Calculated properties

Within PBEsol ΔSCF on r2SCAN+rVV10 geometries, a C atom (in C9H9O3Ru; bonded to O and Ru, and to Pt of the surface; C-O 1.17 Å, C-Ru 2.00 Å, C-surface Pt 2.04 Å) of the adsorbed product of the step Ru(dmbd)(CO)3 → C9H9O3Ru* + H* (Ru(dmbd)(CO)3 dissociates at a C-H bond of one of the diene's methyls; dmbd = 2,3-dimethylbutadiene) on p(2×2)-O/Pt(111) (0.25 ML, fcc hollow) (coverage 0.94 per nm²) (remark: its lab check passed, but had no case like this; the program warned about the relaxation's electronic state; the product may have lower forms) is found to have an EB(C 1s) (EF = 0, calibrated to one experimental line) of 286.21 eV.
A C atom (in C5H7O2; bonded to H and 2 C) of reacted acetylacetone (enol) (split into C5H7O2 (on Al) and H (on O)) on bare, unpassivated amorphous Al₂O₃ (coverage 0.90 per nm²) was studied in PBEsol ΔSCF on r2SCAN+rVV10 geometries (remark: one small patch, and a learned potential made the glass; other products may be lower), where its C 1s BE (vs. E_vac of the adsorbate-free surface, one-point calibration to experiment) equals 290.56 eV.
A C atom (in C2H5; bonded to 3 H and C; one of 2 alike) of the adsorbed product of the step ZnEt* → Zn* + Et* (earlier: ZnEt2 dissociates at its bond to Et) on bare Al(111) surface (coverage 0.91 per nm²) was studied in RPBE ΔSCF on r2SCAN+rVV10 geometries (remark: its lab check passed, but had no case like this; the product may have lower forms), where its EB(C 1s) (EF = 0, calibrated to one experimental line) equals 284.52 eV.
Within PBEsol ΔSCF on r2SCAN+rVV10 geometries, a surface C atom (bonded to 3 H, and to C of the adsorbate; 1.7 Å above the adsorbate-free surface's top heavy atom) beside reacted GaMe3 (split into C2H6Ga (on O) and C2H6 (with CH3 from the slab, with no bond to the surface)) on OCH₃-terminated α-cristobalite SiO₂(101) (4.9 OCH₃/nm²) (coverage 0.61 per nm²) (remark: its lab check passed, but had no case like this; other products may be lower) is found to have a C 1s BE (vs. E_vac of the adsorbate-free surface, one-point calibration to experiment) of 289.61 eV.
A C atom (in a molecule with no bond to the surface; bonded to 2 H, C and S) of intact adsorbed HexSH on H_fcc/Ru(0001) at θ_H = 1 (coverage 0.99 per nm²) was studied in PBEsol ΔSCF on r2SCAN+rVV10 geometries (remark: its lab check passed, but had no case like this), where its EB(C 1s) (EF = 0, calibrated to one experimental line) equals 285.06 eV.
Within HSE06 ΔSCF on r2SCAN+rVV10 geometries, a C atom (in C3H8AlO2; bonded to 3 H and C; one of 2 alike) of the adsorbed product of the step O-AlMe(OiPr)* + H2O → O-Al(OH)(OiPr)* + CH4 (earlier: AlMe2(OiPr) monomer binds at O-H and loses Me as CH4) on hydroxylated monoclinic HfO2(-111), with 2.3 terminal OH and 2.3 bridging OH per nm² (coverage 0.76 per nm²) (remark: its lab check passed, but had no case like this; the product may have lower forms) is found to have a C 1s BE (vs. E_vac of the adsorbate-free surface, one-point calibration to experiment) of 289.80 eV.
A C atom (in C4H10Al; bonded to 3 H and C; C-C 1.53 Å) of the adsorbed product of the step O-H* + AlEt3 → O-AlEt2* + C2H6 on amorphous Ta2O5 with 4.7 OH per nm² (coverage 0.79 per nm²) was studied in HSE06 ΔSCF on r2SCAN+rVV10 geometries (remark: its lab check passed, but had no case like this; one small patch, and a learned potential made the glass; the surface is metastable, as it has a lower form; the product may have lower forms), where its C 1s BE (vs. E_vac of the adsorbate-free surface, one-point calibration to experiment) equals 289.22 eV.
A C atom (in C5H7O2; bonded to H and 2 C) of reacted acetylacetone (enol) (split into C5H7O2 (on Y) and H (on O)) on bare bixbyite Y2O3(111) (coverage 0.52 per nm²) was studied in r2SCAN ΔSCF on r2SCAN+rVV10 geometries (remark: its lab check passed, but had no case like this; other products may be lower), where its C 1s BE (vs. E_vac of the adsorbate-free surface, one-point calibration to experiment) equals 289.38 eV.
A C atom (bonded to 3 H and C; one of 4 alike) of intact adsorbed Si(OEt)4 on pristine GaAs(110) (coverage 0.74 per nm²) was studied in PBEsol ΔSCF on r2SCAN+rVV10 geometries (remark: its lab check passed, but had no case like this), where its C 1s BE (vs. E_vac of the adsorbate-free surface, one-point calibration to experiment) equals 290.35 eV.
Within HSE06 ΔSCF on r2SCAN+rVV10 geometries, a C atom (in CH3; bonded to 3 H, and to Si of the surface) of reacted Hf(MeCp)2Me(OMe) (split into C13H17ClHfO (with Cl from the slab, with no bond to the surface) and CH3 (on Si)) on Si(100)-(2×1), with one Cl on each dimer atom (coverage 0.42 per nm²) (remark: its lab check passed, but had no case like this; other products may be lower) is found to have a C 1s BE (vs. E_vac of the adsorbate-free surface, one-point calibration to experiment) of 289.02 eV.
Within PBEsol ΔSCF on r2SCAN+rVV10 geometries, a C atom (bonded to 3 F and C) of intact adsorbed CF3COOH on hydroxylated (1̄11) surface of monoclinic ZrO₂ with 4.5 bridging OH groups per nm² (coverage 0.75 per nm²) (remark: its lab check passed, but had no case like this; at best metastable, as a reacted form is lower; a bond of the surface opens) is found to have a C 1s BE (vs. E_vac of the adsorbate-free surface, one-point calibration to experiment) of 296.60 eV.
A C atom (in a molecule with no bond to the surface; bonded to 3 H and C; one of 4 alike) of intact adsorbed SiH3(NiPr2) on bare Ir(111) surface (coverage 0.98 per nm²) was studied in r2SCAN ΔSCF on r2SCAN+rVV10 geometries (remark: its lab check passed, but had no case like this; at best metastable, as a reacted form is lower), where its EB(C 1s) (EF = 0, calibrated to one experimental line) equals 283.50 eV.
A C atom (in C7H20NSi, which has no bond to the surface; bonded to 3 H and Si; C-Si 1.87 Å) of reacted SiMe3(NEt2) (turned into C7H20NSi (with H from the slab, with no bond to the surface)) on hydroxylated (001) surface of anatase TiO₂ with 4.7 terminal OH groups per nm² (coverage 0.78 per nm²) was studied in PBEsol ΔSCF on r2SCAN+rVV10 geometries (remark: its lab check passed, but had no case like this; the real surface's full reconstruction is left out; other products may be lower), where its C 1s BE (vs. E_vac of the adsorbate-free surface, one-point calibration to experiment) equals 290.94 eV.
A C atom (bonded to O and 2 C, and to Cu of the surface; C-O 1.44 Å, C-C 1.47 to 1.51 Å, C-surface Cu 2.00 Å) of intact adsorbed hexafluoroacetylacetone (enol) on bare Cu(100) (coverage 0.99 per nm²) was studied in RPBE ΔSCF on r2SCAN+rVV10 geometries (remark: its lab check passed, but had no case like this), where its EB(C 1s) (EF = 0, calibrated to one experimental line) equals 285.42 eV.
Within r2SCAN ΔSCF on r2SCAN+rVV10 geometries, a C atom (in C5H16NSi2; bonded to 3 H and Si; one of 5 alike) of reacted SiMe3(NHSiMe3) (split into C5H16NSi2 (on Co) and CH3 (on Co)) on bare Co(0001) surface (coverage 0.68 per nm²) (remark: its lab check passed, but had no case like this; other products may be lower) is found to have an EB(C 1s) (EF = 0, calibrated to one experimental line) of 283.65 eV.
A C atom (bonded to 3 H and Al) of intact adsorbed AlMeCl2 on bare CoSi2(111), ending in a Si-Co-Si trilayer (coverage 0.91 per nm²) was studied in RPBE ΔSCF on r2SCAN+rVV10 geometries (remark: its lab check passed, but had no case like this; at best metastable, as a reacted form is lower), where its EB(C 1s) (EF = 0, calibrated to one experimental line) equals 283.16 eV.
A C atom (bonded to 3 H and C; 2.1 Å above the adsorbate-free surface's top heavy atom; one of 2 alike) of intact adsorbed AlEt3 on bare Ge(100), with buckled dimers (p(2×2)) (coverage 0.78 per nm²) was studied in PBEsol ΔSCF on r2SCAN+rVV10 geometries (remark: its lab check passed, but had no case like this; at best metastable, as a reacted form is lower), where its C 1s BE (vs. E_vac of the adsorbate-free surface, one-point calibration to experiment) equals 288.90 eV.
Within HSE06 ΔSCF on r2SCAN+rVV10 geometries, a C atom (bonded to H, O and 2 C) of intact adsorbed iPrOH on bare InP(110) (coverage 0.68 per nm²) (remark: its lab check passed, but had no case like this) is found to have a C 1s BE (vs. E_vac of the adsorbate-free surface, one-point calibration to experiment) of 291.88 eV.
Within RPBE ΔSCF on r2SCAN+rVV10 geometries, a C atom (in C2H5; bonded to 2 H and C, and to 2 W of the surface) of the adsorbed product of the step ZnEt2 → ZnEt* + Et* on W(110) with one threefold-site O atom per two top-layer W atoms (2×1 periodicity) (coverage 0.88 per nm²) (remark: its lab check passed, but had no case like this; the product may have lower forms) is found to have an EB(C 1s) (EF = 0, calibrated to one experimental line) of 283.78 eV.
Within PBEsol ΔSCF on r2SCAN+rVV10 geometries, a C atom (in C2H5; bonded to 2 H and C, and to Ga of the surface) of reacted ZnEt2 (split into C2H5Zn (on Ga and O) and C2H5 (on Ga)) on bare β-Ga₂O₃ (010) surface (coverage 0.73 per nm²) (remark: its lab check passed, but had no case like this; the surface is metastable, as it has a lower form; other products may be lower) is found to have a C 1s BE (vs. E_vac of the adsorbate-free surface, one-point calibration to experiment) of 289.57 eV.
A C atom (in C2H5Zn; bonded to 3 H and C) of the adsorbed product of the step ZnEt2 → ZnEt* + Et* on bare AlN(10-10) (coverage 1.08 per nm²) was studied in PBEsol ΔSCF on r2SCAN+rVV10 geometries (remark: its lab check passed, but had no case like this; the product may have lower forms), where its C 1s BE (vs. E_vac of the adsorbate-free surface, one-point calibration to experiment) equals 290.08 eV.
Within HSE06 ΔSCF on r2SCAN+rVV10 geometries, a C atom (in C3H9Si; bonded to 3 H and Si; C-Si 1.88 Å) of reacted SiMe3Cl (split into C3H9Si (on O) and Cl (on Zn)) on bare wurtzite ZnO(10-10) (coverage 0.75 per nm²) (remark: its lab check passed, but had no case like this; other products may be lower) is found to have a C 1s BE (vs. E_vac of the adsorbate-free surface, one-point calibration to experiment) of 289.49 eV.
Within PBEsol ΔSCF on r2SCAN+rVV10 geometries, a C atom (in C3H9Si; bonded to 3 H and Si; one of 3 alike) of the adsorbed product of the step SiMe3(NHSiMe3) → SiMe3* + NHSiMe3* on bare TiN(100) (coverage 0.86 per nm²) (remark: its lab check passed, but had no case like this; the program warned about the relaxation's electronic state; the product may have lower forms; the hole is probably overscreened in this small cell) is found to have an EB(C 1s) (EF = 0, calibrated to one experimental line) of 285.23 eV.
Within PBEsol ΔSCF on r2SCAN+rVV10 geometries, a C atom (bonded to H and 2 C; C-C 1.37 to 1.43 Å) of intact adsorbed Ru(EtCp)2 on Si₀.₅Ge₀.₅(100)-p(2×2) (clean, asymmetric-dimer model) (coverage 0.82 per nm²) (remark: its lab check passed, but had no case like this; one random arrangement of the alloy; partly dissociated, with a bond stretched by over 18%; less sure, as electrons probably drifted into a level that the hole pulls down) is found to have a C 1s BE (vs. E_vac of the adsorbate-free surface, one-point calibration to experiment) of 289.13 eV.